Relaxed structures from a DFT study of Pt at the Σ19 (116)[1-10] symmetric tilt grain boundary in bcc Mo

They can include metastable forms and reference structures, such as a clean host or a free molecule. Learned potentials proposed many of the starting structures, and made any amorphous part.

A slab (Mo107Pt), relaxed in r2SCAN with the first 14 atoms held:
108
Lattice="4.4559 6.867 0 -4.4559 6.867 0 0 0 39.98" pbc="T T F"
Mo -1.113 6.954 18.646
Mo 3.343 6.954 18.646
Mo 1.115 4.88 19.193
Mo 1.115 11.747 19.193
Mo -1.113 2.616 19.312
Mo -1.113 9.483 19.312
Mo 1.115 2.745 20.704
Mo -1.113 4.949 20.741
Mo 1.115 9.612 20.704
Mo -1.113 11.816 20.741
Mo -3.341 7.062 21.288
Mo 1.115 7.062 21.288
Mo -1.113 2.389 22.086
Mo -1.113 9.256 22.086
Mo -1.114 4.169 6.5
Mo -1.113 11.036 6.5
Mo 1.115 1.923 6.999
Mo 1.115 8.79 6.999
Mo -1.113 6.515 7.423
Mo 3.343 6.515 7.423
Mo 1.115 4.425 7.795
Mo 1.115 11.292 7.795
Mo -1.113 2.307 8.275
Mo -1.113 9.174 8.275
Mo -3.341 6.994 8.815
Mo 1.115 6.994 8.815
Mo -1.113 4.834 9.396
Mo -1.113 11.701 9.396
Mo 1.115 2.667 9.896
Mo 1.115 9.534 9.896
Mo -1.113 7.355 10.406
Mo 3.343 7.355 10.406
Mo -3.341 5.183 10.884
Mo 1.115 5.183 10.884
Mo -1.113 3.005 11.395
Mo -1.113 9.871 11.395
Mo -3.341 7.704 11.907
Mo 1.115 7.703 11.907
Mo -1.113 5.543 12.44
Mo 3.343 5.543 12.44
Mo 1.115 3.382 12.953
Mo 1.115 10.249 12.953
Mo -1.113 8.07 13.436
Mo 3.343 8.07 13.436
Mo -3.341 5.912 13.974
Mo 1.115 5.912 13.974
Mo -1.113 3.74 14.469
Mo -1.113 10.607 14.47
Mo -3.341 8.427 14.959
Mo 1.115 8.427 14.959
Mo -1.113 6.262 15.511
Mo 3.343 6.262 15.511
Mo 1.115 4.109 16.023
Mo 1.115 10.975 16.023
Mo -1.113 1.898 16.448
Mo -1.113 8.764 16.449
Mo -3.341 6.626 17.087
Mo 1.115 6.625 17.087
Mo -1.113 4.5 17.547
Mo -1.113 11.366 17.548
Mo 1.114 2.257 17.933
Mo 1.116 9.124 17.933
Mo 1.116 4.637 22.431
Mo 1.114 11.504 22.431
Mo -1.113 6.748 22.876
Mo 3.343 6.747 22.875
Mo 1.115 2.02 23.544
Mo 1.114 8.887 23.544
Mo -1.113 4.237 23.958
Mo -1.113 11.101 23.962
Mo -3.342 6.386 24.459
Mo 1.115 6.386 24.459
Mo -1.113 8.548 25.032
Mo 3.343 8.545 25.035
Mo 1.115 3.864 25.509
Mo 1.115 10.731 25.509
Mo -1.113 6.039 26.002
Mo 3.342 6.037 26.002
Mo -3.34 8.198 26.541
Mo 1.114 8.197 26.541
Mo -1.113 3.507 27.024
Mo -1.113 10.369 27.048
Mo -3.34 5.673 27.54
Mo 1.113 5.673 27.54
Mo -1.113 7.826 28.075
Mo 3.342 7.831 28.077
Mo 1.125 3.125 28.584
Mo 1.104 9.992 28.584
Mo -1.114 5.288 29.079
Mo 3.342 5.303 29.099
Mo -3.34 7.479 29.576
Mo 1.113 7.479 29.576
Mo -1.114 2.805 30.069
Mo -1.114 9.646 30.134
Mo 1.116 4.97 30.588
Mo 1.112 11.838 30.589
Mo -1.114 7.051 31.137
Mo 3.342 7.138 31.169
Mo 1.062 2.451 31.692
Mo 1.167 9.318 31.692
Mo -1.115 11.512 32.137
Mo -1.114 4.556 32.189
Mo -3.3 6.669 32.567
Mo 1.071 6.67 32.567
Mo -1.114 2.1 32.981
Pt -1.114 8.935 33.004
Mo 1.182 4.242 33.447
Mo 1.041 11.108 33.447

A slab (Mo107Pt), relaxed in r2SCAN with the first 14 atoms held:
108
Lattice="4.4559 6.867 0 -4.4559 6.867 0 0 0 39.98" pbc="T T F"
Mo -1.113 6.954 18.646
Mo 3.343 6.954 18.646
Mo 1.115 4.88 19.193
Mo 1.115 11.747 19.193
Mo -1.113 2.616 19.312
Mo -1.113 9.483 19.312
Mo 1.115 2.745 20.704
Mo -1.113 4.949 20.741
Mo 1.115 9.612 20.704
Mo -1.113 11.816 20.741
Mo -3.341 7.062 21.288
Mo 1.115 7.062 21.288
Mo -1.113 2.389 22.086
Mo -1.113 9.256 22.086
Mo -1.113 4.169 6.5
Mo -1.113 11.036 6.5
Mo 1.115 1.924 6.999
Mo 1.115 8.791 6.999
Mo -1.113 6.515 7.424
Mo 3.343 6.515 7.424
Mo 1.115 4.425 7.795
Mo 1.115 11.292 7.795
Mo -1.113 2.307 8.276
Mo -1.113 9.174 8.276
Mo -3.341 6.994 8.816
Mo 1.115 6.995 8.816
Mo -1.113 4.835 9.397
Mo -1.113 11.702 9.397
Mo 1.115 2.667 9.897
Mo 1.115 9.534 9.897
Mo -1.113 7.355 10.406
Mo 3.343 7.355 10.406
Mo -3.341 5.183 10.884
Mo 1.115 5.183 10.884
Mo -1.113 3.005 11.396
Mo -1.113 9.872 11.396
Mo -3.341 7.704 11.908
Mo 1.115 7.704 11.908
Mo -1.113 5.543 12.44
Mo 3.343 5.543 12.44
Mo 1.115 3.382 12.954
Mo 1.115 10.249 12.954
Mo -1.113 8.071 13.436
Mo 3.343 8.071 13.436
Mo -3.341 5.913 13.975
Mo 1.115 5.913 13.975
Mo -1.113 3.74 14.47
Mo -1.113 10.607 14.47
Mo -3.341 8.428 14.959
Mo 1.115 8.427 14.959
Mo -1.113 6.263 15.511
Mo 3.343 6.263 15.511
Mo 1.115 4.109 16.023
Mo 1.115 10.976 16.024
Mo -1.113 1.898 16.448
Mo -1.113 8.765 16.448
Mo -3.341 6.626 17.087
Mo 1.115 6.626 17.088
Mo -1.113 4.5 17.548
Mo -1.113 11.367 17.548
Mo 1.115 2.258 17.934
Mo 1.115 9.125 17.934
Mo 1.115 4.638 22.432
Mo 1.115 11.504 22.431
Mo -1.113 6.748 22.877
Mo 3.342 6.749 22.877
Mo 1.115 2.022 23.543
Mo 1.115 8.889 23.546
Mo -1.113 4.237 23.959
Mo -1.114 11.104 23.959
Mo -3.342 6.386 24.464
Mo 1.114 6.389 24.46
Mo -1.114 8.545 25.03
Mo 3.342 8.545 25.03
Mo 1.114 3.863 25.511
Mo 1.114 10.728 25.513
Mo -1.111 6.036 26.003
Mo 3.338 6.036 26.003
Mo -3.342 8.195 26.537
Mo 1.114 8.193 26.56
Mo -1.114 3.512 27.029
Mo -1.114 10.379 27.029
Mo -3.342 5.673 27.546
Mo 1.114 5.671 27.54
Mo -1.107 7.826 28.071
Mo 3.335 7.826 28.071
Mo 1.113 3.124 28.567
Mo 1.114 10.001 28.588
Mo -1.105 5.308 29.103
Mo 3.332 5.308 29.103
Mo -3.342 7.479 29.557
Mo 1.113 7.466 29.613
Mo -1.121 2.796 30.09
Mo -1.109 9.663 30.09
Mo 1.113 4.919 30.571
Mo 1.113 11.847 30.584
Mo -1.145 7.151 31.148
Mo 3.372 7.152 31.147
Mo 1.113 2.396 31.693
Mo 1.113 9.358 31.704
Mo -1.075 4.571 32.185
Mo -1.155 11.439 32.185
Mo -3.343 6.646 32.537
Pt 1.114 6.705 32.573
Mo -1.129 2.063 32.996
Mo -1.102 8.931 32.996
Mo 1.112 11.167 33.45
Mo 1.113 4.035 33.492
